Computed values

| Crystal | Case | Method | Remark | Quadrupole coupling C_Q of ¹⁷O [MHz] | Field-gradient asymmetry η |
|---|---|---|---|---|---|
| a-InGaZnO₄ (cooling rate 270 K/ps) | O atom (of a hydroxyl; neighbours In at 2.17 Å (which has 6 O), In at 2.19 Å (3 O); H at 1.048 Å; 1.05 Å from the defect) at interstitial H (charge -1; as a hydroxyl; nearest metals Ga at 2.2 Å, In at 2.6 Å, In at 2.6 Å, Zn at 2.9 Å and In at 3.4 Å) | LAK on r2SCAN geometries | such values missed their lab check; a learned potential made the glass; it may ionize in a larger cell; metals trap two of the electrons, and in HSE06 such forms are almost never as stable as charge +1 | 3.51 | 0.84 |